Calculated properties

Crystal, Case, Theory, Remark, Segregation energy from a substitutional site in bulk Mo (negative if bound) [eV]
Ag at the bcc Mo Σ11 (113)[11̄0] symmetric tilt boundary, "Mo substitutional site, 1.5 Å off the boundary plane, 1 solute/0.99 nm²", r2SCAN, this method missed its lab check, -0.54